Formula & Symmetry & Method & Result \\
\hline
Li4BaAs2 & R-3m & r²SCAN shifted to the HSE06 gap & refractive index at long wavelengths 2.76; electronic permittivity 7.60; refractive index at 589 nm 3.78; birefringence at long wavelengths 0.180; birefringence at 589 nm 0.650; onset of direct absorption at 1 per μm 2.06 eV \\
NaNiInCl6 & P-31c & r²SCAN+U & other spins edge below the valence band top 0.12 eV; other spins edge above the conduction band bottom 0.60 eV \\
La3CuAg & Cmcm & r2SCAN meta-GGA & energy of formation -0.14 eV per atom \\
Ac4Ir2Se & R-3m & r²SCAN+rVV10 & mean Bader basin volume (Ac) 31.8 Å³; mean Bader basin volume (Ir) 35.2 Å³; mean Bader basin volume (Se) 36.4 Å³ \\
Tl2CdI2F2 & I4/mmm & r²SCAN+rVV10 & nearest neighbours (Cd–F) 2.33 Å; nearest neighbours (Cd–I) 2.87 Å; nearest neighbours (Tl–F) 2.98 Å \\
MgNbMoO6 & P4_2nm & r²SCAN + SOC & spin magnetisation 0.12 T \\
C5H4N4S & Ibam & r²SCAN+rVV10 & energy above hull 192 meV/atom; cohesive energy 4.99 eV/atom; density 1.67 g/cm³ \\
AcAgTeSe & R-3m & r²SCAN+rVV10 & electrons per atom (filled shells, Ag 4d) 9.9; band centre from the valence band top (filled shells, Ag 4d) -3.62 eV; electrons per atom (filled shells, Ac 6d) 1.9; electrons per atom (filled shells, Ac 5f) 0.5; band centre from the valence band top (filled shells, Ac 5f) -2.51 eV; electrons per atom (filled shells, Te 5s) 1.7 \\